First-principles data

Co₂CuIn₂ (space group #139), +2.4% [100] uniaxial strain
functional: PBEsol
density of states within about 0.2 eV of the Fermi level: 0.865 states/eV per atom
spin polarisation near the Fermi level: -62.08 %
largest spin moment on one atom: 1.485 μB
energy relative to the unstrained cell: 0.705 meV/atom
uniaxial stress, positive in tension: 0.654 GPa